Computed values

[r2SCAN on HSE06 geometries] 4H-SiC, nearest-neighbor Be_Si–Sc_Si pair, 4H polytype, charge -2, spin 1/2, on the hexagonal site of Si and the quasi-cubic site of Si, about Cs symmetry, nucleus: C with 3 Si at 1.87 to 1.88 Å, 1 Be at 1.92 Å and 1 Sc at 2.79 Å, 3.2 Å from the atom with the most spin: N↑ − N↓ in the atom's Voronoi cell = 0.024 electrons
[DD-PBE0 on HSE06 geometries] monoclinic HfO2 in P21/c, #14, nearest-neighbor Ca_Hf–W_Hf pair, charge +1, spin 1/2, about C1 symmetry, nucleus: Hf with 7 O at 2.05 to 2.26 Å, 3.78 Å from the atom with the most spin (remark: this charge is never the stable one): N↑ − N↓ in the atom's Voronoi cell = -0.001 electrons